DFT results

ScZr2O5Br (space group Pmmn) by r2SCAN meta-GGA => ε_inf 4.50
Cs2AgGaF6 (space group Fm-3m) by r2SCAN meta-GGA => ε_inf 2.52, wavenumber of the lowest optical phonon at the Γ point 77 cm⁻¹, ω_max(Γ) with LO–TO splitting 513 cm⁻¹
Be1 C4 N4 Se4 Zn1 (space group P-4) by r2SCAN meta-GGA => ε_inf 3.00, wavenumber of the lowest optical phonon at the Γ point 52 cm⁻¹, ω_max(Γ) with LO–TO splitting 2219 cm⁻¹
olivine-type Mg2SiS4 (space group Pnma) by r2SCAN meta-GGA => ε_inf 4.62, wavenumber of the lowest optical phonon at the Γ point 70 cm⁻¹, ω_max(Γ) with LO–TO splitting 594 cm⁻¹, average frequency of the IR-active modes 236 cm⁻¹
Na2 O3 Sn1 (space group C2/m) by r2SCAN meta-GGA => ε_inf 3.21
F6 Pb1 Ti1 (space group F-43m) by r2SCAN meta-GGA => ε_inf 2.71, wavenumber of the lowest optical phonon at the Γ point -102 cm⁻¹, ω_max(Γ) with LO–TO splitting 675 cm⁻¹
Rb2PdAs2 (space group Cmcm) by r2SCAN meta-GGA => ε_inf 6.89
Cu1 Lu1 Te2 (space group P3m1) by r2SCAN meta-GGA => ε_inf 10.63
Ca1 O2 (space group C2/c) by r2SCAN meta-GGA => ε_inf 3.19, lowest optical phonon frequency 159 cm⁻¹, ω_max(Γ) with LO–TO splitting 892 cm⁻¹, dielectric factor 1/ε∞ − 1/ε0 in the Fröhlich coupling 0.192
B2 Cd2 O5 (space group P-1) by r2SCAN meta-GGA => ε_inf 3.23, wavenumber of the lowest optical phonon at the Γ point 61 cm⁻¹, ω_max(Γ) with LO–TO splitting 1492 cm⁻¹
Ba1 Ca2 N1 P1 (space group Cc) by r2SCAN meta-GGA => ε_inf 6.88, wavenumber of the lowest optical phonon at the Γ point 54 cm⁻¹, ω_max(Γ) with LO–TO splitting 447 cm⁻¹, average frequency of the IR-active modes 145 cm⁻¹
Bi1 F3 (space group R-3) by r2SCAN meta-GGA => ε_inf 3.08